1. mercury zinc sulfide HgZn₂S₃, (112̄0) surface slab, film thickness ~8 Å, plane indexed on the ordered lattice, Te replacing the outermost S atoms: DFT-r2SCAN valence band maximum below the vacuum level 5.78 eV
2. Mg₄Ge₂SnSiN₈ (C2): SCAN hole effective mass (harmonic mean over directions) 0.704 mₑ
3. CoPt₂Ni₃ intermetallic (P3m1), (112̄0)-oriented surface, slab thickness = 3.9 Å: DFT-r2SCAN magnetic moment 0.95 Bohr magnetons per atom
4. lanthanum chromium selenide LaCrSe₃ (Pnma), (010)-oriented surface, slab thickness = 3.9 Å: DFT-PBEsol magnetic moment 0.60 Bohr magnetons per atom
5. BaSrSe₂O₈ (R3̄), N on the O site (4-fold site), x_N = 3.12%: DD-RSH-CAM calculated energy gap between occupied and unoccupied states 5.684 eV, net spin magnetization integrated over the cell 1 μ_B, largest local spin magnetic moment μ_spin 0.659 μ_B
6. CaPS3 (P21/c), Sb substituting for S (site 2 of 3), 1 in 24: DFT-PBEsol net spin magnetization integrated over the cell 1 μ_B
7. Au4In2SnSb (I4/mmm), (100) surface, 11.2 Å film: DFT-r2SCAN surface energy σ 0.49 J m⁻²
8. AgIn₃P₂Te₂ (P4̄m2), Sb on the In site (next to 2 P and 2 Te), 1 out of 12: DFT-PBEsol substitutional energy 1.66 eV
9. potassium sodium yttrium chloride KNa₂YCl₆ (R3), neutral Y on the Na site (site 2 of 2), 30-atom supercell, referenced to the pure elements: DFT-PBEsol energy of formation 1.97 eV
10. CaNiSi2 (C2/c), As substituting for Si (4-fold site), 1 in 16: vdW-DF2 average DOS within approximately ±0.4 eV of the Fermi level 0.413 states/eV per atom
11. magnesium orthosilicate (Cmc2₁), Sn on the Mg site (4-fold site), 1 out of 20: MACE-MPA-0 (machine-learned potential) substitutional energy 5.46 eV
12. SrAg₇Zn₅ intermetallic (C2): DFT-r2SCAN average DOS within approximately ±0.4 eV of the Fermi level 0.325 states/eV per atom